formula; symmetry; case; theory; remark; result
polar orthorhombic (Pca21) Hf0.5Zr0.5O2 with Pr on 18.8% of the cation sites and compensating vacancies on 4.69% of the O sites; -; fully relaxed (zero stress), one Hf13Zr13Pr6O61 SQS realization, single ferroelectric domain, Voigt axes 1 ∥ long lattice vector and 3 ∥ P counted from fluorite; DFT-r2SCAN; "not checked against measurements; the polar phase is strongly distorted"; "piezoelectric constant e33 -0.25 C/m²; piezoelectric constant e31 -0.22 C/m²; piezoelectric constant e32 -0.64 C/m²; piezoelectric constant e15 0.12 C/m²; piezoelectric constant e24 0.54 C/m²"
regular Si-Si bond with added 2 H near the interface of SiO2 on relaxed Si0.5Ge0.5(001); -; Si0.5Ge0.5 side of interface 2, d = 0.7 Å; DFT-r2SCAN; "one site in one model; one charge is only metastable; the same calculation in HSE06 missed its lab check"; transition level above valence band of Si0.5Ge0.5 (+1/0) -2.58 eV
amorphous In-Ga oxide (In:Ga = 2:1); -; "O atom (bonded to 2 In and 1 Ga; to 3 In and 1 Ga without the defect; 2.74 Å from the defect) at interstitial H (charge -1; as H on metal; nearest metals In at 1.8 Å, In at 1.9 Å, In at 2.9 Å, In at 3.0 Å and Ga at 3.7 Å)"; LAK on r²SCAN geometries; "such values missed their lab check; a learned potential made the glass; usually not the lowest form at this charge"; quadrupole coupling C_Q of ¹⁷O 5.30 MHz
baddeleyite (zirconium oxide); -; Be_Zr center, M_tot = 0 μ_B at q = 0, M_tot = 1 μ_B at q = -1, metastable state at q = -1; DFT-HSE06; "it has rearranged away from the named sites; the same atoms are lower as another defect; one charge is never the lowest (negative U); one vibration describes it poorly; from an extrapolated curve; such barriers missed their lab check, and real ones can be far lower"; "classical capture barrier from the configuration-coordinate curves (electron capture at charge 0) 0.07 eV; Marcus capture barrier (electron capture at charge 0) 0.00 eV"
bare TiN(100); -; "N atom (bonded to 2 C and Sn; N-C 1.44 to 1.45 Å, N-Sn 2.03 Å; one of 2 alike) of intact adsorbed Sn(NMe2)4, coverage 0.86 per nm²"; RPBE ΔSCF on r²SCAN+rVV10 geometries; "not checked against measurements; at best metastable, as a reacted form is lower; the hole is probably overscreened in this small cell"; core-level N 1s binding-energy shift (relative to N bonded to 2 C and Sn in gaseous Sn(NMe2)4, after adding the adsorbate-free surface's work function) -1.58 eV
amorphous InGaZnO4 of low density (4.75 g/cm³); -; metal with the most spin at an O vacancy (charge +1); LAK on r²SCAN geometries; "not checked against measurements; a learned potential made the glass; the isotropic part lacks core polarization; such forms are almost never the stable ones; some sites may ionize in a larger cell"; "isotropic ¹¹⁵In hyperfine coupling (mean over 22 sites where that is In) 3459 MHz; isotropic ¹¹⁵In hyperfine coupling (lowest of 22 sites where that is In) 1400 MHz; isotropic ¹¹⁵In hyperfine coupling (highest of 22 sites where that is In) 6931 MHz; scatter (1σ) of the isotropic ¹¹⁵In hyperfine coupling (over 22 sites where that is In) 1620 MHz; isotropic ¹¹⁵In hyperfine coupling (mean over the 7 sites where it's bonded to 3 O) 4562 MHz; isotropic ¹¹⁵In hyperfine coupling (mean over the 13 sites where it's bonded to 4 O) 2875 MHz"
bare (111)-oriented rhodium surface; -; "surface Rh atom (bonded to 9 Rh, and to O of the adsorbate; 0.1 Å above the adsorbate-free surface's top heavy atom; one of 3 alike) beside the adsorbed product of the step OMe* → O* + CH3* (earlier: OMe is adsorbed alone), 1.01 nm⁻² coverage"; RPBE ΔSCF on r²SCAN+rVV10 geometries; the product may have lower forms; "core-level Rh 3d5/2 binding energy (from the Fermi level, calibrated to one measured line) 307.08 eV; core-level Rh 3d5/2 binding-energy shift (relative to the substrate's own line) -0.14 eV"
corundum (aluminium oxide); -; nearest-neighbor C_Al–F_O pair, charge +3, C1 symmetry, atom: the defect's F, with 3 Al as neighbours; DFT-r2SCAN; -; "single-atom (Einstein) wavenumber (stiffest axis, with all other atoms held) 465 cm-1; single-atom (Einstein) wavenumber (middle axis, with all other atoms held) 359 cm-1; single-atom (Einstein) wavenumber (softest axis, with all other atoms held) 311 cm-1"
Ga-Zn-O in the amorphous phase (Ga:Zn at. ratio 1:5); -; O atom (bonded to 1 Ga and 3 Zn at 1.83 to 2.14 Å), undefected host, quenched structure no. 7; r²SCAN with semicore states; "such values missed their lab check; a learned potential made the glass"; quadrupole coupling C_Q of ¹⁷O 2.45 MHz
interstitial-type In defect near the boundary of non-crystalline HfO2 on non-crystalline InGaZn4O7; -; 6.0 Å into the amorphous HfO2 from interface 1, bonded to 6 O at charge +3, bonded to 1 Hf + 3 O at charge +1; DFT-r2SCAN; "one site in one model; shallow levels aren't counted"; stable charge across the gap of amorphous InGaZn4O7 3 e
bare (111)-oriented copper surface; -; Ru atom (bonded to 5 C, and to 2 Cu of the surface) of intact adsorbed tricarbonyl(1,3-cyclohexadiene)ruthenium, 1.14 nm⁻² coverage; r²SCAN on r²SCAN+rVV10 geometries; "partly dissociated, with a bond stretched by over 18%; at best metastable, as a reacted form is lower"; "Bader charge of Ru (ground state) 0.47 e; Bader charge of Ru (with the core hole, counting its charge) 0.14 e; adsorbate's gain of Bader electrons with the core hole (which overstates the charge transfer) 0.93"
Ta2N (ditantalum nitride); P-3m1; isolated [0001] nanowire with a diameter of 0.65 nm, made, longitudinal transport at 300 K, one 12-atom Ta8N4 unit per period; RPBE on rescaled r²SCAN geometries; "not checked against measurements; another spin state competes"; "ballistic conductance 1.68 G₀; ballistic conductance per cross-sectional area 0.390 ×10¹⁵ S/m²; ratio to the bulk's ballistic conductance per area 0.437; ratio to the bulk's conductivity (at the same constant relaxation time) 0.0751; share of the ballistic conductance in the majority spin channel 70 %"
FeF3(01-12) at its fivefold site; -; reaction Fe* + 3 F* + 2 Al(CH3)3(g) → Fe vacancy + FeF(CH3)2(g) + 2 AlF(CH3)2(g) at a top Fe atom (originally bonded to 5 F), cell area 1.33 nm²; RPBE//r²SCAN+rVV10; r2SCAN+rVV10 missed its lab check on which materials etch; overall reaction energy per atom removed 0.68 eV
amorphous In-Ga oxide (In:Ga = 1:2); -; "In atom (bonded to 6 O; to 5 O without the defect; 3.36 Å from the defect) at interstitial H (charge -1; as H on metal; nearest metals Ga at 1.5 Å, Ga at 2.8 Å, Ga at 3.0 Å, Ga at 3.3 Å and In at 3.4 Å)"; HSE06 on r²SCAN geometries; "such values missed their lab check, which had only other elements; a learned potential made the glass; usually not the lowest form at this charge"; quadrupole coupling C_Q of ¹¹⁵In -191 MHz
a single Mn adatom at a B step (with a triangular microfacet) of Hf(0001); -; -; RPBE; "the same calculation in r2SCAN+rVV10 missed its lab check on barriers; functionals disagree on its spin"; "hopping barrier on the upper terrace 0.093 eV; hopping barrier along the step's foot 0.139 eV; barrier for descending the step by a hop, from its upper edge 0.876 eV; Ehrlich-Schwoebel barrier by a hop (descent saddle less terrace saddle) 0.864 eV; barrier for descending the step by exchange, from its upper edge 0.579 eV; Ehrlich-Schwoebel barrier by exchange (descent saddle less terrace saddle) 0.567 eV"
Ga2SeTe2 quintuple layer of α-In2Se3 type (Te-Ga-Te-Ga-Se from the top); -; energy zero: polar form, fourfold metal down, structure: polarization reversed, lattice relaxed for this structure; DFT-PBEsol; "not checked against measurements; rough, as the gap is nearly or fully closed; the gap closes away from the polar form, so it's sensitive to the k-mesh"; energy relative to the polar form 47.86 meV per 5-atom cell